Calculated properties

gaseous VCp(OH)⁺ (triplet, cation of: (cyclopentadienyl)(hydroxo)vanadium) was studied in PBE0-D3(BJ)//ωB97X-D3(BJ) (remark: the singlet is spin-contaminated, so the true gap is probably about twice this), where its triplet-to-singlet electronic energy change equals 0.31 eV.